Computed values

formula; space group; functional; result
Ca2 Ge1 S4; Fddd; r2SCAN with spin–orbit coupling; "valence-band spin splitting 0.00 meV; spin-splitting parameter α of the valence band 0.00 eV Å; spin splitting of the conduction band 0.00 meV; conduction band spin splitting parameter α_c 0.00 eV Å"
Ag1 Cl4 K1 Rb2; Cmcm; r2SCAN+rVV10; "principal EFG component V_zz at the Rb site 2.57 ×10²¹ V/m²; Rb quadrupolar asymmetry parameter η_Q 0.71; magnitude of the Rb quadrupole coupling constant 8.28 MHz; highest Rb NQR frequency 4.47 MHz; principal EFG component V_zz at the K site -0.95 ×10²¹ V/m²; K quadrupolar asymmetry parameter η_Q 0.26"
Ra2EuTeO6; Fm-3m; DFT-r2SCAN; enthalpy of formation -2.5 eV/atom
Ge1 Np1 Se4 Tl2; P2/m; r2SCAN+rVV10; largest local spin moment inside an integration sphere 3.09 μB
C5H5N9O6; P-1; DFT-HSE06; "computed direct gap E_g^dir 3.65 eV; computed E_gap with SO coupling 3.64 eV"
Ba2 Gd1 In1 Se5; Cmc21; r2SCAN+rVV10; "shear modulus G 22.7 GPa; E 57.3 GPa; transverse contraction ratio 0.26; ρ 5.81 g/cm³; bulk modulus of elasticity 39.4 GPa; A^U 0.53"
Ca1 Mn2 O8 P2; C2/c; r2SCAN+U; "shortest P–O distance 1.52 Å; shortest Mn–O distance 2.03 Å; shortest Ca–O distance 2.31 Å"
Al1 As1 S3; C2/m; DFT-r2SCAN; r2SCAN band gap before spin-orbit correction 1.66 eV